Simulation summary

Calculations on AgCu2In in F-43m, no. 216 (at 6 GPa) with DFT-PBEsol yield a volume per atom of 14.4 Å^3/atom.